Calculated properties

r2SCAN meta-GGA predicts that Al2 Au6 Cr1 (Fmmm) has a quadrupole coupling size (Al) of 1.87 MHz and a highest NQR line (Al) of 0.504 MHz.
r2SCAN+rVV10 predicts that Br2 H1 Pu1 (P63/mmc) has a quadrupole coupling size (Br) of 33.0 MHz and a highest NQR line (Br) of 16.6 MHz.
r2SCAN meta-GGA gives Ga1 N1 Ru1 Sr2 (P4/mmm) a quadrupole coupling size (Ru) of 203 MHz, a highest NQR line (Ru) of 60.9 MHz, a field gradient Vzz (Ga) of -3.95 ×10²¹ V/m², a field gradient's asymmetry (Ga) of 0.00, a quadrupole coupling size (Ga) of 16.3 MHz and a highest NQR line (Ga) of 8.17 MHz.
r2SCAN+rVV10 predicts that Al2 Ge1 Hg1 I8 (C2/m) has a quadrupole coupling size (Ge) of 1.31 MHz and a highest NQR line (Ge) of 0.219 MHz.
r2SCAN meta-GGA gives Ga1 Mg3 Zn1 (C2/m) a quadrupole coupling size (Ga) of 12.0 MHz and a highest NQR line (Ga) of 6.41 MHz.
r2SCAN meta-GGA predicts that Ge1 Mn1 O1 S1 (P4/nmm) has a quadrupole coupling size (Ge) of 46.1 MHz, a highest NQR line (Ge) of 7.69 MHz, a field gradient Vzz (O) of -3.57 ×10²¹ V/m², a field gradient's asymmetry (O) of 0.00, a quadrupole coupling size (O) of 2.21 MHz and a highest NQR line (O) of 0.663 MHz.
r2SCAN+U predicts that Ca1 Fe1 La1 O4 (I4mm) has a quadrupole coupling size (La) of 74.3 MHz, a highest NQR line (La) of 15.9 MHz, a field gradient Vzz (Fe) of 6.34 ×10²¹ V/m² and a field gradient's asymmetry (Fe) of 0.00.
r2SCAN+rVV10 predicts that S4 Ti1 Zr1 (P-3m1) has a quadrupole coupling size (Ti) of 3.93 MHz and a highest NQR line (Ti) of 0.842 MHz.